DFT results

## electron-attachment-induced fragmentation of vapor-phase MoO2H into Mo(O)H⁻ and neutral O
ωB97M-V//ωB97X-D3(BJ) results
remark: not checked against measurements; a ground state's spin is unsure
thermochemical threshold at 0 K: 5.09 eV